Simulation summary

[DFT-PBEsol] monoclinic Ca6ZnAl (space group C2/m), neutral Zn monovacancy, 32-site supercell, all Δμ = 0 relative to the elemental phases: ΔE_f = 0.9 eV
[DFT (LDA)] U2AsN2 (space group P-3m1), neutral U vacancy, 30-atom cell, from the pure elements (remark: doubtful: it includes the strain energy of another functional's geometry): ΔE_f = 4.9 eV
[DFT (r2SCAN)] tetragonal ScPd7As2 (space group I4/mmm), neutral Pd monovacancy (10-fold site), 30-site supercell, all Δμ = 0 relative to the elemental phases: ΔE_f = 0.7 eV
[DFT-PBEsol] Cu4Zn8Sn (space group C2/m), neutral Zn vacancy (14-fold site), 26-atom cell, from the pure elements: ΔE_f = 0.6 eV
[r2SCAN+rVV10] monoclinic LaZnHfAs3 (space group P21/m), neutral Zn interstitial, 24-site supercell, all Δμ = 0 relative to the elemental phases: ΔE_f = 0.7 eV
[MS2] ZrTiW2Si8 (space group C222), neutral Zr-on-W antisite, 24-atom cell, from the pure elements (remark: doubtful: it includes the strain energy of another functional's geometry): ΔE_f = -0.8 eV
[DFT-PBEsol] orthorhombic CsCuSe4 (space group P212121), neutral Se monovacancy (next to 2 Cu and 1 Se), 48-site supercell, all Δμ = 0 relative to the elemental phases: ΔE_f = 0.9 eV
[hybrid DFT (HSE06)] tetragonal BaFeP (space group P4/nmm), neutral Ba monovacancy, 24-site supercell, all Δμ = 0 relative to the elemental phases (remark: doubtful: it includes the strain energy of another functional's geometry): ΔE_f = 2.0 eV
[DFT (r2SCAN)] monoclinic Sr3Ag8In3 (space group C2/m), neutral Ag monovacancy (6-fold site), 28-site supercell, all Δμ = 0 relative to the elemental phases: ΔE_f = 0.5 eV
[mBEEF] Zr3S2Se4, neutral Se vacancy (site 2 of 2) in a sheet, 27-atom cell, from the pure elements (remark: doubtful: it includes the strain energy of another functional's geometry): ΔE_f = 2.9 eV
[hybrid DFT (HSE06)] tetragonal EuFe4Al8 (space group I4/mmm), neutral Al monovacancy (10-fold site), 26-site supercell, all Δμ = 0 relative to the elemental phases (remark: doubtful: it includes the strain energy of another functional's geometry): ΔE_f = 2.1 eV
[DFT (r2SCAN)] hexagonal Zr3Rh2AuAl3 (space group P-62m), neutral Au antisite on the Zr site, 27-site supercell, all Δμ = 0 relative to the elemental phases: ΔE_f = 1.8 eV
[MACE-MPA-0 (machine-learned potential)] Au3Ag2Bi3 (space group P63/mcm), neutral Au-on-Ag antisite, 32-atom cell, from the pure elements: ΔE_f = 0.0 eV
[hybrid DFT (HSE06)] triclinic AgNiSO4F (space group P-1), neutral O monovacancy (site 2 of 4), 32-site supercell, all Δμ = 0 relative to the elemental phases (remark: doubtful): ΔE_f = 2.7 eV
[DFT (LDA)] ZrTiSe2Te2, neutral Ti-on-Te antisite in a sheet, 36-atom cell, from the pure elements (remark: doubtful: it includes the strain energy of another functional's geometry): ΔE_f = 2.0 eV
[TM] AuHf (space group P4/nmm), neutral O interstitial, 32-atom cell, from the pure elements (remark: doubtful: it includes the strain energy of another functional's geometry): ΔE_f = -5.0 eV
[DFT-PBEsol] rhombohedral HfZr3NbN5 (space group R3m), neutral Zr monovacancy (site 1 of 3), 30-site supercell, all Δμ = 0 relative to the elemental phases: ΔE_f = 2.9 eV
[DFT-PBEsol] tetragonal Mg2ZnIn8 (space group P4/mmm), neutral O interstitial defect, 33-site supercell, all Δμ = 0 relative to the elemental phases: ΔE_f = -2.7 eV
[N12] orthorhombic Mg4La2IrCu (space group Amm2), neutral O interstitial defect, 24-site supercell, all Δμ = 0 relative to the elemental phases (remark: doubtful: it includes the strain energy of another functional's geometry): ΔE_f = -4.6 eV
[DFT-PBEsol] rhombohedral KBiSSe (space group R3m), neutral Se interstitial, 28-site supercell, all Δμ = 0 relative to the elemental phases: ΔE_f = 1.5 eV
[r2SCAN+SOC] SnGeTe2 (space group C2), neutral Sn vacancy (site 3 of 3), 36-atom cell, from the pure elements (remark: doubtful: it includes the strain energy of another functional's geometry): ΔE_f = 0.5 eV
[PET-MAD-S 1.6 (machine-learned potential)] monoclinic TiSn3S4Se4 (space group Pm), neutral S interstitial, 24-site supercell, all Δμ = 0 relative to the elemental phases (remark: doubtful: it includes the strain energy of another functional's geometry): ΔE_f = 1.1 eV
[r2SCAN+D3(BJ)] rhombohedral Ti3Nb2Al2C3 (space group R3m), neutral C monovacancy (site 2 of 3), 40-site supercell, all Δμ = 0 relative to the elemental phases: ΔE_f = 2.7 eV
[hybrid DFT (HSE06)] monoclinic MgZn7SeTe7 (space group Cm), neutral Zn monovacancy (site 1 of 7), 32-site supercell, all Δμ = 0 relative to the elemental phases (remark: doubtful: it includes the strain energy of another functional's geometry): ΔE_f = 3.2 eV